Relaxed structures from a DFT study of interstitial O near the interface of amorphous ZrO2 on amorphous Al2O3

They can include metastable forms and reference structures, such as a clean host or a free molecule. Learned potentials proposed many of the starting structures, and made any amorphous part.

A periodic cell (Al52O159Zr40, charge +2), relaxed in r2SCAN:
251
Lattice="11 0 0 0 11 0 0 0 23.5601" pbc="T T T"
O 0.703 4.492 0.139
Al 3.271 7.122 0.1
Zr 0.019 6.541 0.164
Zr 4.615 2.223 0.417
Zr 1.112 9.446 0.38
O 9.604 3.082 0.523
O 7.07 7.236 0.502
O 2.314 0.128 0.586
O 3.723 5.396 0.554
Zr 8.127 1.77 0.836
O 10.092 8.273 1.047
Zr 8.029 8.893 1.071
Zr 4.468 9.965 1.064
O 1.666 7.535 1.278
O 4.369 7.761 1.431
O 8.591 10.913 1.431
O 7.433 4.965 1.587
O 0.846 1.922 1.66
O 6.307 9.808 1.771
Zr 5.347 5.766 1.869
O 4.342 1.045 1.994
O 4.993 3.642 1.99
O 10.211 5.849 2.113
Zr 10.997 3.781 2.153
O 0.758 9.795 2.395
O 6.965 1.596 2.606
Zr 2.07 0.573 2.764
O 3.332 9.849 2.751
O 1.624 4.305 3.046
Zr 10.638 8.04 3.051
O 8.493 8.916 3.119
Zr 2.978 7.908 3.274
Zr 8.293 5.329 3.383
O 3.943 6.122 3.378
O 6.648 6.693 3.361
Zr 7.424 10.755 3.464
Zr 5.18 2.357 3.575
O 9.485 3.587 3.568
O 1.246 7.052 3.917
O 3.3 1.56 4.126
O 9.075 0.736 4.175
O 6.927 3.91 4.2
O 9.385 6.944 4.395
O 0.965 0.758 4.459
O 6.022 9.537 4.452
Zr 2.647 4.974 4.587
O 4.385 3.874 4.686
Zr 7.446 7.922 4.865
Zr 8.342 2.492 5.004
O 10.881 8.96 4.96
O 6.472 1.42 5.156
O 3.418 8.322 5.226
Zr 10.399 10.84 5.499
O 1.777 3.398 5.639
O 8.432 9.693 5.617
O 7.506 5.964 5.688
Zr 2.327 1.423 5.97
Zr 5.815 4.72 5.957
O 1.577 5.909 6.145
Zr 10.881 7.145 6.056
Zr 4.774 9.446 6.147
O 4.143 0.423 6.303
O 10.015 1.963 6.264
O 10.171 5.171 6.292
O 4.146 5.879 6.414
O 7.667 3.452 6.701
O 6.495 8.305 6.661
O 1.297 10.872 6.759
O 4.838 3.264 7.191
Zr 0.723 4.142 7.212
Zr 5.767 1.442 7.418
O 1.101 8.097 7.425
Zr 8.459 5.251 7.516
O 7.783 0.808 7.646
Zr 2.894 6.917 7.581
O 9.352 7.34 7.634
Zr 7.81 9.695 7.568
O 9.921 10.454 7.562
O 1.55 2.34 7.916
O 6.388 5.325 7.946
O 5.822 10.367 7.911
O 3.752 8.747 7.993
Zr 9.556 1.608 8.237
O 9.979 3.74 8.418
Zr 0.74 9.874 8.417
O 1.533 5.513 8.54
O 3.984 1.031 8.861
Zr 5.079 4.263 9.022
O 6.169 2.465 9.214
O 4.033 6.127 9.446
O 0.009 0.754 9.517
O 8.529 5.6 9.542
O 8.388 9.294 9.499
Zr 4.337 10.074 9.53
Zr 2.231 1.812 9.783
O 3.205 3.665 9.76
O 2.185 10.434 9.823
Zr 9.441 7.457 9.887
O 0.056 8.711 10.003
O 8.892 2.146 10.103
O 5.794 8.504 10.185
Zr 2.099 5.33 10.469
O 0.82 3.704 10.613
Zr 9.539 4.041 10.565
O 2.208 7.392 10.554
O 5.877 10.992 10.643
O 10.575 5.983 11.021
Zr 5.653 1.924 11.111
O 5.561 4.083 11.072
Zr 4.462 7.325 11.124
Zr 7.296 9.633 11.205
O 3.73 1.607 11.44
O 3.713 9.195 11.431
Zr 10.177 0.887 11.451
Zr 1.57 9.11 11.524
O 8.455 7.841 11.617
O 1.3 1.476 11.76
O 8.228 0.35 11.964
O 8.217 4.457 12.114
O 10.154 2.766 12.246
O 6.137 6.585 12.245
Al 6.506 4.853 12.281
O 3.249 5.897 12.281
O 10.961 10.203 12.296
Al 0.865 3.203 12.355
Al 10.507 6.106 12.788
O 0.361 7.681 12.813
Al 2.76 1.265 12.912
O 6.491 2.135 12.946
Al 7.52 7.371 13.141
O 0.645 4.829 13.2
O 6.964 9.127 13.193
O 1.636 7.841 13.365
O 2.15 10.525 13.403
Al 8.134 1.368 13.527
O 2.219 2.952 13.53
O 8.98 6.257 13.706
O 4.265 0.692 13.852
O 9.836 0.787 13.881
Al 2.985 6.551 13.927
O 6.583 4.612 14.047
O 3.776 8.211 14.119
Al 0.342 10.722 14.062
Al 8.344 4.548 14.191
Al 5.652 1.569 14.425
Al 3.63 10.039 14.422
O 8.651 2.843 14.488
O 7.061 0.512 14.744
Al 1.539 4.085 14.848
O 4.465 5.901 14.768
O 6.822 7.333 14.94
Al 6.905 9.751 14.859
O 0.882 1.223 15.085
Al 10.233 2.139 15.117
O 2.01 5.808 15.26
Al 5.03 7.601 15.258
Al 5.44 4.61 15.368
O 10.848 9.668 15.396
O 10.848 3.846 15.497
O 5.255 9.557 15.511
O 5.24 2.832 15.602
O 8.265 9.197 15.84
O 8.42 5.196 15.998
O 3.078 10.764 15.965
Al 8.227 7.335 16.115
Al 2.218 1.321 16.227
O 2.407 3.181 16.176
O 10.003 7.077 16.361
O 9.664 1.237 16.532
Al 10.232 5.185 16.611
Al 9.356 10.436 16.553
Al 0.078 8.462 16.669
O 4.389 7.426 16.895
Al 2.233 6.229 17.007
O 5.87 4.888 17.11
Al 4.402 10.277 17.175
O 1.645 7.91 17.329
Al 5.509 2.423 17.369
O 5.257 0.76 17.464
Al 7.65 4.643 17.537
O 0.701 5.495 17.549
O 7.254 2.841 17.578
O 7.395 7.165 17.708
Al 8.528 1.656 17.781
O 10.365 9.681 17.817
O 8.042 10.976 17.826
O 2.482 1.53 17.942
Al 2.537 3.382 17.969
O 9.57 4.358 18.122
O 3.192 5.186 18.071
Al 5.663 7.65 18.063
O 5.591 9.373 18.257
O 3.013 10.055 18.397
O 4.381 3.168 18.607
Al 4.892 4.99 18.66
Al 2.156 8.634 18.876
Al 6.965 10.212 18.95
O 1.154 3.541 19.133
Al 0.134 5.065 19.246
O 7.639 5.107 19.278
Al 2.676 0.495 19.449
O 9.149 2.049 19.354
O 5.331 6.581 19.392
Al 10.694 10.357 19.427
Al 8.048 6.942 19.485
O 0.85 0.624 19.722
O 9.784 6.796 19.657
O 7.724 8.812 19.736
Al 8.82 3.815 19.808
O 0.701 8.973 19.837
O 1.157 6.234 20.161
O 3.072 7.906 20.162
O 6.715 0.416 20.291
Al 0.958 2.297 20.391
O 2.723 1.993 20.474
O 5.351 4.42 20.453
Al 3.969 3.199 20.584
Al 0.038 7.54 20.609
O 9.455 10.771 20.584
Al 8.27 1.269 20.745
O 10.267 4.23 20.749
O 3.73 10.628 20.756
Al 2.709 6.3 21.018
O 7.839 3.033 21.085
Al 5.715 6.064 21.205
O 7.282 6.92 21.2
O 2.987 4.515 21.347
Al 5.279 0.267 21.443
Al 7.25 8.658 21.435
Al 3.962 8.851 21.401
O 5.055 2.2 21.589
O 5.661 9.349 21.663
Al 6.368 3.438 21.864
O 4.32 6.942 21.955
O 0.414 2.385 22.097
O 0.057 8.06 22.305
Al 9.517 10.604 22.338
O 8.454 0.988 22.51
Al 10.323 3.835 22.562
O 6.348 5.045 22.619
O 8.392 9.273 22.614
O 1.937 6.337 22.66
O 9.393 5.487 22.942
O 3.101 8.912 23.045
Al 2.47 4.53 23.118
O 0.054 10.944 23.08
O 5.072 0.315 23.218
O 2.737 2.754 23.426
Al 1.247 1.508 23.488
O 6.564 2.666 23.513
Al 7.726 5.694 23.517

A periodic cell (Al52O159Zr40, charge +2), relaxed in r2SCAN:
251
Lattice="11 0 0 0 11 0 0 0 23.5601" pbc="T T T"
O 0.694 4.491 0.138
Al 3.263 7.121 0.098
Zr 0.007 6.541 0.163
Zr 4.606 2.22 0.416
Zr 1.101 9.447 0.377
O 9.593 3.08 0.523
O 7.052 7.228 0.507
O 2.305 0.129 0.579
O 3.714 5.396 0.555
Zr 8.116 1.769 0.829
O 10.079 8.275 1.043
Zr 8.015 8.888 1.065
Zr 4.462 9.963 1.064
O 1.647 7.537 1.284
O 4.358 7.762 1.43
O 8.581 10.911 1.424
O 7.427 4.964 1.584
O 0.839 1.924 1.654
O 6.299 9.804 1.769
Zr 5.345 5.771 1.868
O 4.332 1.044 1.993
O 4.989 3.644 1.992
O 10.203 5.848 2.109
Zr 10.997 3.781 2.153
O 0.748 9.805 2.388
O 6.954 1.594 2.601
Zr 2.071 0.581 2.756
O 3.323 9.85 2.753
Zr 10.637 8.052 3.045
O 1.622 4.304 3.054
O 8.492 8.917 3.113
Zr 2.972 7.91 3.281
Zr 8.3 5.337 3.373
O 3.94 6.126 3.378
O 6.649 6.693 3.368
Zr 7.431 10.757 3.46
Zr 5.183 2.365 3.574
O 9.493 3.598 3.572
O 1.238 7.061 3.929
O 3.296 1.584 4.114
O 9.08 0.754 4.157
O 6.941 3.92 4.201
O 0.967 0.775 4.448
O 9.392 6.951 4.392
O 6.02 9.543 4.441
Zr 2.659 4.968 4.587
O 4.404 3.886 4.692
Zr 7.453 7.929 4.862
Zr 8.352 2.506 5.007
O 10.88 8.975 4.953
O 6.482 1.44 5.167
O 3.422 8.32 5.234
Zr 10.398 10.857 5.48
O 8.423 9.723 5.602
O 1.788 3.411 5.659
O 7.527 5.978 5.7
Zr 2.337 1.436 5.957
Zr 5.846 4.73 5.96
Zr 10.906 7.155 6.041
Zr 4.784 9.465 6.13
O 1.607 5.917 6.15
O 4.149 0.438 6.294
O 10.015 1.96 6.264
O 10.203 5.184 6.306
O 4.182 5.887 6.428
O 7.694 3.472 6.707
O 6.505 8.316 6.655
O 1.305 10.887 6.742
O 4.858 3.287 7.193
Zr 0.754 4.171 7.243
Zr 5.786 1.461 7.41
O 1.119 8.113 7.412
Zr 8.493 5.279 7.53
O 9.926 10.459 7.542
Zr 2.922 6.932 7.566
O 9.375 7.361 7.633
Zr 7.827 9.697 7.563
O 7.796 0.816 7.668
O 1.56 2.346 7.927
O 5.836 10.378 7.889
O 6.428 5.342 7.969
O 3.771 8.759 7.984
Zr 9.564 1.626 8.241
O 10.008 3.75 8.429
Zr 0.733 9.886 8.381
O 1.547 5.56 8.567
O 4.023 1.063 8.87
Zr 5.1 4.287 9.018
O 6.195 2.492 9.197
O 10.995 0.742 9.518
O 4.034 6.166 9.454
O 8.416 9.298 9.501
Zr 4.378 10.093 9.498
O 8.616 5.626 9.564
Zr 2.267 1.829 9.775
O 3.218 3.686 9.761
O 2.215 10.463 9.768
Zr 9.494 7.484 9.923
O 0.109 8.747 10.011
O 8.914 2.178 10.121
O 5.805 8.505 10.174
Zr 2.13 5.344 10.506
O 5.921 0.007 10.601
O 0.832 3.73 10.637
Zr 9.573 4.053 10.593
O 2.256 7.435 10.644
Zr 5.663 1.93 11.086
O 5.588 4.081 11.053
O 10.641 6.08 11.13
Zr 4.467 7.35 11.143
Zr 7.303 9.625 11.193
O 3.744 1.613 11.447
O 3.755 9.27 11.42
Zr 10.174 0.878 11.451
Zr 1.638 9.236 11.454
O 8.466 7.851 11.627
O 1.315 1.451 11.745
O 8.235 0.339 11.954
O 8.223 4.445 12.12
O 3.329 5.819 12.241
O 6.147 6.583 12.24
O 10.176 2.745 12.263
Al 6.507 4.852 12.275
O 10.964 10.155 12.295
Al 0.88 3.187 12.363
Al 2.768 1.258 12.912
O 6.479 2.104 12.937
Al 10.511 6.11 12.892
Al 7.514 7.368 13.139
O 1.532 7.663 13.081
O 0.649 4.799 13.222
O 6.944 9.118 13.18
O 2.139 10.489 13.39
Al 8.115 1.335 13.525
O 2.22 2.926 13.54
O 0.227 7.648 13.51
O 8.932 6.239 13.727
O 4.248 0.667 13.854
O 9.819 0.754 13.877
Al 2.977 6.477 13.865
O 6.561 4.586 14.038
O 3.7 8.169 14.082
Al 0.321 10.691 14.059
Al 8.32 4.521 14.197
Al 5.636 1.547 14.415
Al 3.611 10.018 14.419
O 8.631 2.813 14.48
O 7.037 0.48 14.74
O 4.449 5.875 14.755
Al 1.517 4.071 14.851
O 6.783 7.333 14.937
Al 6.872 9.717 14.851
O 0.863 1.199 15.074
Al 10.215 2.115 15.109
O 2 5.806 15.236
Al 4.979 7.573 15.242
Al 5.422 4.583 15.363
O 10.836 9.665 15.423
O 10.822 3.827 15.498
O 5.205 9.517 15.473
O 5.224 2.806 15.599
O 8.241 9.18 15.834
O 8.395 5.169 15.999
O 3.046 10.743 15.958
Al 8.193 7.317 16.111
Al 2.193 1.304 16.225
O 2.383 3.166 16.172
O 9.963 7.059 16.379
O 9.645 1.221 16.529
Al 10.211 5.17 16.614
Al 9.32 10.423 16.561
Al 0.043 8.438 16.686
O 4.331 7.398 16.88
Al 2.239 6.229 16.991
O 5.845 4.875 17.103
Al 4.355 10.267 17.178
O 1.617 7.899 17.332
Al 5.488 2.395 17.368
O 5.244 0.73 17.459
Al 7.623 4.63 17.537
O 0.694 5.486 17.531
O 7.231 2.827 17.577
O 7.355 7.148 17.698
Al 8.509 1.647 17.777
O 10.328 9.665 17.825
O 8.013 10.969 17.819
O 2.461 1.517 17.938
Al 2.518 3.367 17.964
Al 5.618 7.624 18.044
O 9.559 4.35 18.125
O 3.175 5.165 18.062
O 5.556 9.348 18.23
O 2.98 10.046 18.4
O 4.366 3.148 18.604
Al 4.871 4.968 18.657
Al 2.128 8.625 18.878
Al 6.919 10.207 18.93
O 1.135 3.532 19.126
Al 0.121 5.056 19.234
O 9.132 2.039 19.349
O 7.618 5.098 19.274
O 5.297 6.565 19.382
Al 10.669 10.35 19.43
Al 2.651 0.487 19.451
Al 8.02 6.939 19.474
O 9.757 6.795 19.649
O 0.825 0.618 19.724
O 7.69 8.811 19.718
Al 8.804 3.808 19.806
O 0.675 8.966 19.838
O 1.135 6.228 20.158
O 3.049 7.902 20.163
O 6.688 0.409 20.28
Al 0.933 2.292 20.387
O 2.699 1.989 20.471
O 5.33 4.41 20.451
Al 3.947 3.191 20.587
Al 0.011 7.531 20.606
O 9.43 10.762 20.584
Al 8.246 1.258 20.738
O 10.251 4.222 20.746
O 3.709 10.625 20.757
Al 2.689 6.297 21.017
O 7.816 3.023 21.074
Al 5.695 6.058 21.197
O 7.257 6.922 21.188
O 2.967 4.512 21.345
Al 5.257 0.263 21.442
Al 7.229 8.661 21.42
Al 3.942 8.849 21.398
O 5.035 2.195 21.591
O 5.641 9.347 21.661
Al 6.35 3.434 21.857
O 4.304 6.939 21.951
O 0.401 2.384 22.097
O 0.039 8.053 22.302
Al 9.498 10.6 22.338
O 8.434 0.984 22.505
Al 10.312 3.833 22.561
O 6.337 5.043 22.61
O 8.371 9.267 22.607
O 1.925 6.337 22.662
O 9.381 5.485 22.939
O 3.087 8.909 23.046
Al 2.461 4.53 23.119
O 0.038 10.94 23.075
O 5.065 0.313 23.219
O 2.729 2.754 23.425
Al 1.238 1.508 23.483
O 6.552 2.667 23.509
Al 7.713 5.69 23.512

A periodic cell (Al52O159Zr40, charge +2), relaxed in r2SCAN:
251
Lattice="11 0 0 0 11 0 0 0 23.5601" pbc="T T T"
O 0.704 4.493 0.139
Al 3.272 7.123 0.099
Zr 0.019 6.542 0.164
Zr 4.615 2.222 0.417
Zr 1.112 9.446 0.381
O 9.604 3.082 0.523
O 7.07 7.236 0.503
O 2.314 0.128 0.586
O 3.724 5.396 0.554
Zr 8.127 1.771 0.836
O 10.092 8.274 1.047
Zr 8.029 8.893 1.071
Zr 4.468 9.965 1.064
O 1.666 7.536 1.278
O 4.369 7.762 1.431
O 8.591 10.914 1.43
O 7.433 4.965 1.587
O 0.846 1.923 1.66
O 6.307 9.809 1.771
Zr 5.348 5.766 1.87
O 4.342 1.046 1.994
O 4.993 3.642 1.991
O 10.211 5.85 2.113
Zr 10.997 3.782 2.154
O 0.758 9.796 2.395
O 6.965 1.597 2.607
Zr 2.07 0.573 2.765
O 3.332 9.849 2.751
O 1.624 4.306 3.046
Zr 10.638 8.041 3.051
O 8.493 8.916 3.119
Zr 2.977 7.908 3.274
Zr 8.293 5.33 3.384
O 3.942 6.122 3.378
O 6.648 6.693 3.362
Zr 7.424 10.755 3.464
Zr 5.18 2.357 3.575
O 9.485 3.588 3.569
O 1.245 7.052 3.917
O 3.3 1.561 4.126
O 9.075 0.736 4.175
O 6.927 3.91 4.201
O 9.385 6.944 4.395
O 0.965 0.758 4.459
O 6.021 9.537 4.452
Zr 2.647 4.974 4.587
O 4.385 3.875 4.686
Zr 7.445 7.923 4.865
Zr 8.342 2.491 5.004
O 10.881 8.96 4.961
O 6.473 1.42 5.155
O 3.417 8.322 5.226
Zr 10.399 10.84 5.499
O 1.776 3.398 5.639
O 8.431 9.694 5.616
O 7.506 5.964 5.688
Zr 2.327 1.424 5.97
Zr 5.815 4.72 5.957
O 1.577 5.909 6.146
Zr 10.881 7.145 6.056
Zr 4.774 9.446 6.147
O 4.143 0.424 6.302
O 10.014 1.963 6.264
O 10.172 5.171 6.292
O 4.146 5.88 6.415
O 7.667 3.452 6.701
O 6.495 8.305 6.661
O 1.297 10.872 6.76
O 4.838 3.264 7.191
Zr 0.723 4.143 7.212
Zr 5.767 1.442 7.418
O 1.101 8.097 7.425
Zr 8.459 5.251 7.516
O 7.783 0.808 7.647
Zr 2.894 6.917 7.582
O 9.352 7.34 7.634
Zr 7.809 9.695 7.568
O 9.921 10.454 7.562
O 1.549 2.34 7.916
O 6.389 5.325 7.947
O 5.821 10.367 7.91
O 3.751 8.747 7.993
Zr 9.556 1.608 8.237
O 9.979 3.74 8.418
Zr 0.74 9.873 8.417
O 1.533 5.513 8.541
O 3.983 1.031 8.86
Zr 5.079 4.263 9.022
O 6.168 2.465 9.214
O 4.033 6.126 9.446
O 0.009 0.754 9.517
O 8.529 5.6 9.542
O 8.388 9.294 9.499
Zr 4.336 10.074 9.53
Zr 2.23 1.812 9.782
O 3.205 3.664 9.76
O 2.185 10.434 9.823
Zr 9.44 7.457 9.886
O 0.055 8.711 10.003
O 8.892 2.146 10.103
O 5.794 8.504 10.185
Zr 2.099 5.33 10.47
O 0.82 3.703 10.613
Zr 9.539 4.041 10.565
O 2.208 7.392 10.554
O 5.878 10.992 10.642
O 10.575 5.982 11.021
Zr 5.654 1.924 11.111
O 5.56 4.083 11.072
Zr 4.462 7.325 11.124
Zr 7.296 9.633 11.205
O 3.73 1.607 11.44
O 3.712 9.196 11.431
Zr 10.177 0.887 11.451
Zr 1.57 9.11 11.524
O 8.455 7.841 11.617
O 1.3 1.475 11.76
O 8.227 0.351 11.964
O 8.216 4.456 12.113
O 10.155 2.766 12.247
O 6.137 6.584 12.246
Al 6.505 4.852 12.282
O 3.249 5.897 12.282
O 10.961 10.203 12.296
Al 0.866 3.203 12.354
Al 10.508 6.105 12.788
O 0.362 7.68 12.812
Al 2.76 1.264 12.912
O 6.491 2.135 12.947
Al 7.521 7.37 13.14
O 0.647 4.829 13.199
O 6.964 9.127 13.193
O 1.636 7.842 13.366
O 2.15 10.525 13.404
Al 8.134 1.368 13.527
O 2.219 2.951 13.53
O 8.981 6.255 13.705
O 4.265 0.691 13.851
O 9.836 0.786 13.881
Al 2.984 6.551 13.927
O 6.582 4.611 14.047
O 3.777 8.211 14.119
Al 0.341 10.722 14.062
Al 8.344 4.547 14.192
Al 5.652 1.568 14.425
Al 3.631 10.038 14.422
O 8.651 2.842 14.488
O 7.061 0.511 14.744
Al 1.54 4.085 14.848
O 4.465 5.901 14.768
O 6.823 7.333 14.94
Al 6.904 9.751 14.858
O 0.882 1.223 15.086
Al 10.233 2.139 15.116
O 2.01 5.808 15.26
Al 5.03 7.6 15.258
Al 5.44 4.609 15.369
O 10.847 9.668 15.397
O 10.848 3.846 15.497
O 5.256 9.556 15.512
O 5.239 2.83 15.604
O 8.265 9.197 15.84
O 8.42 5.195 15.998
O 3.079 10.765 15.965
Al 8.227 7.337 16.116
Al 2.217 1.322 16.227
O 2.406 3.181 16.176
O 10.003 7.077 16.36
O 9.664 1.237 16.532
Al 10.232 5.185 16.611
Al 9.357 10.436 16.553
Al 0.078 8.462 16.669
O 4.388 7.425 16.894
Al 2.234 6.229 17.007
O 5.869 4.888 17.11
Al 4.402 10.278 17.176
O 1.645 7.91 17.329
Al 5.509 2.421 17.371
O 5.259 0.758 17.47
Al 7.65 4.642 17.537
O 0.7 5.496 17.549
O 7.253 2.84 17.578
O 7.395 7.164 17.708
Al 8.528 1.656 17.78
O 10.365 9.681 17.818
O 8.043 10.976 17.826
O 2.482 1.531 17.942
Al 2.536 3.383 17.969
O 9.569 4.358 18.122
O 3.192 5.185 18.071
Al 5.662 7.648 18.063
O 5.59 9.371 18.258
O 3.012 10.055 18.398
O 4.381 3.168 18.607
Al 4.892 4.989 18.66
Al 2.155 8.634 18.876
Al 6.963 10.213 18.949
O 1.153 3.542 19.132
Al 0.133 5.068 19.246
O 7.639 5.107 19.277
Al 2.675 0.496 19.449
O 9.15 2.048 19.354
O 5.329 6.581 19.392
Al 10.693 10.358 19.427
Al 8.049 6.942 19.485
O 0.849 0.625 19.722
O 9.785 6.794 19.656
O 7.726 8.813 19.735
Al 8.82 3.815 19.808
O 0.701 8.973 19.837
O 1.158 6.235 20.161
O 3.072 7.907 20.163
O 6.715 0.415 20.291
Al 0.956 2.298 20.39
O 2.722 1.994 20.473
O 5.352 4.42 20.454
Al 3.969 3.199 20.584
Al 0.038 7.54 20.609
O 9.455 10.772 20.585
Al 8.27 1.268 20.745
O 10.266 4.23 20.749
O 3.729 10.63 20.756
Al 2.71 6.301 21.018
O 7.838 3.033 21.083
Al 5.715 6.064 21.205
O 7.282 6.922 21.198
O 2.987 4.516 21.347
Al 5.279 0.267 21.442
Al 7.25 8.66 21.433
Al 3.962 8.851 21.4
O 5.055 2.2 21.589
O 5.661 9.35 21.662
Al 6.367 3.439 21.863
O 4.321 6.943 21.955
O 0.414 2.386 22.097
O 0.057 8.06 22.305
Al 9.517 10.605 22.339
O 8.454 0.989 22.51
Al 10.323 3.835 22.562
O 6.35 5.046 22.618
O 8.392 9.274 22.614
O 1.938 6.338 22.66
O 9.393 5.487 22.942
O 3.101 8.912 23.045
Al 2.471 4.531 23.118
O 0.054 10.944 23.08
O 5.072 0.315 23.218
O 2.738 2.754 23.426
Al 1.248 1.508 23.488
O 6.564 2.667 23.513
Al 7.726 5.694 23.518
